{"formula": "rhombohedral InSe(0001) on a LuVO4(100) substrate", "xc": "r²SCAN+rVV10", "work of separation [J/m²]": 0.276, "shortest distance across [Å]": 3.10, "interface dipole [eV]": 0.0332}
{"formula": "Cu2CdGeSe4(001) on a BaSrTi2O6(110) [perovskite (100)] substrate", "xc": "r²SCAN+rVV10", "work of separation [J/m²]": 0.856, "shortest distance across [Å]": 1.92, "interface dipole [eV]": -0.198}
{"formula": "P63/mmc Ti2GaC(0001) on Fm-3m Cu(111)", "xc": "r²SCAN+rVV10", "work of separation [J/m²]": 4.25, "shortest distance across [Å]": 2.44, "contact potential [eV]": -0.101}
{"formula": "ZnSe(110) on a Ge(110) substrate", "xc": "r²SCAN+rVV10", "work of separation [J/m²]": 1.53, "shortest distance across [Å]": 2.40, "interface dipole [eV]": -0.105}
{"formula": "cubic LaAlO3(100) on a MgTe(11-20) substrate", "xc": "r²SCAN+rVV10", "work of separation [J/m²]": 0.975, "shortest distance across [Å]": 1.88, "interface dipole [eV]": -1.01}
{"formula": "TmAu(100) on a Ni(100) substrate, coincidence cell 3", "xc": "r²SCAN+rVV10", "work of separation [J/m²]": 4.20, "shortest distance across [Å]": 2.73, "contact potential [eV]": -1.27}
{"formula": "PrH2(111) on a KNdTe2(10-14) substrate", "xc": "r²SCAN+rVV10", "remark": "this method failed a lab check: work of separation", "work of separation [J/m²]": 0.673}
{"formula": "CuAl(001) on a BaPd(010) substrate", "xc": "r²SCAN+rVV10", "work of separation [J/m²]": 1.69, "shortest distance across [Å]": 2.53, "contact potential [eV]": 2.32}